Calculated properties

tetragonal Sc4IrB2As (I4/mcm, #140) was studied in r²SCAN, where its formation energy equals -0.92 eV/atom.
tetragonal MgHf3OsRh3 (P4/nmm, #129) was studied in GGA-PBE, where its formation energy equals -0.79 eV/atom.
orthorhombic ThI2Br2 (Imma, #74) was studied in r2SCAN+rVV10, where its formation energy equals -1.67 eV/atom.
Within r²SCAN, rhombohedral CdCr3O6 (R3, #146) is found to have a formation energy of -2.08 eV/atom.
Within r²SCAN, NaBO2 (R-3m) is found to have a formation energy of -2.27 eV/atom. In the lab, NaBO2 (R-3c) shows a formation enthalpy of -977 kJ/mol (298 K).
Within r2SCAN+U, rhombohedral FeIrF6 (R-3, #148) is found to have a formation energy of -2.08 eV/atom.
rhombohedral NiVF6 (R-3, #148) was studied in r2SCAN+rVV10, where its formation energy equals -2.84 eV/atom.
Within r2SCAN+U+rVV10, FrRaCrF5 (Pmmm) is found to have a formation energy of -3.23 eV/atom.
Within r²SCAN, HoAgSe2 (P21/c) is found to have a formation energy of -1.34 eV/atom.
trigonal CsRbCN2 (P-3m1, #164) was studied in r²SCAN, where its formation energy equals -0.49 eV/atom.
Within r²SCAN, triclinic Hg3Al6S11 (P1, #1) is found to have a formation energy of -0.96 eV/atom.
Within r²SCAN, orthorhombic CdAl2GeN4 (Pmn2_1, #31) is found to have a formation energy of -0.84 eV/atom.